Simulation summary

Calculations on a Zr self-interstitial (Zrᵢ) in monoclinic zirconia [No. 14] (charge -1, spin 1/2, about C1 symmetry, nucleus: Zr with 7 O at 2.04 to 2.34 Å, 4.19 Å from the atom with the most spin) with r2SCAN on HSE06 geometries (remark: not checked against measurements) yield a C_Q(⁹¹Zr) of -21.7 MHz.
Calculations on Cu on Hf's site in HfZrO4 [Pc] (polar orthorhombic phase, Hf and Zr in alternate (001) planes, charge -1, spin 1, about C1 symmetry, nucleus: Zr with 7 O at 2.04 to 2.28 Å, 3.5 Å from the atom with the most spin) with PBEsol on HSE06 geometries (remark: not checked against measurements) yield a C_Q(⁹¹Zr) of -20.9 MHz.
Calculations on interstitial Zr in diamond cubic Si [Fd-3m] (charge 0, spin 1, about C3v symmetry, nucleus: Zr with 10 Si at 2.48 to 2.83 Å, part of the defect and with the most spin) with r2SCAN on HSE06 geometries (remark: not checked against measurements; the ground state is unsure; not fully relaxed) yield a C_Q(⁹¹Zr) of 8.31 MHz.